First-principles data

## gaseous WCl5(NiPr2)
PBE0-D3(BJ) results
smallest W-Cl interatomic distance, central atom to ligand: 2.301 angstrom
longest W-Cl bond length, centre to ligand: 2.337 angstrom
r(W-N) between the central atom and the ligand: 1.936 angstrom
IAO partial charge of the central W atom: 1.41 e
atoms-in-molecules (AIM) charge of the central W atom: 2.62 e